DFT results

At the PET-OMat-S (machine-learned potential) level, monoclinic BaSrLa$_2$N$_2$Se$_2$ (No. 7) shows a transverse speed of sound in a polycrystal of 2.033 km/s and an elastic Debye temperature of 219.0 K. According to r2SCAN, monoclinic CsSnF$_2$Br (No. 8) has a hole mass (harmonic mean over directions) of 0.840 m_e. According to MACE-MPA-0 (machine-learned potential), orthorhombic ZrPt$_4$Hg$_2$Au$_2$ (No. 44) has an elastic Debye temperature of 179.6 K. According to r2SCAN, a neutral missing N atom in tetragonal SrTaNO$_2$ (No. 108) (40-atom supercell) has a largest spin moment on one atom of 0.026 μB. At the MACE-MPA-0 (machine-learned potential) level, neutral Ni on the Ti site in tetragonal BaTiNiP$_2$ (No. 119) (pure-element reservoirs, 25-atom supercell) shows a defect formation energy of 1.45 eV. According to r2SCAN, the orthorhombic TaPt$_2$ (010) surface (No. 71) (9.8 Å thick film) has a density of states within about 0.2 eV of the Fermi level of 0.725 states/eV per atom. According to HSE06, the rhombohedral Nb$_3$C$_2$ (0001) surface (No. 167) (7.5 Å thick film) has a work function of 4.69 eV. At the LDA level, Sb incorporated on the S sublattice (next to 1 Mg and 3 Zn) in orthorhombic MgZn$_2$S$_3$ (No. 31) (1 out of 12) shows a calculated widest gap near the Fermi level of 1.171 eV and a calculated gap between filled and empty levels of 0.000 eV.